Calculated properties

formula; space group; method; electronic DOS in a window of about ±0.2 eV centered on the Fermi energy [states/eV per atom]
AuSi4As2; C2/m, #12; HSE03+SOC; 0.257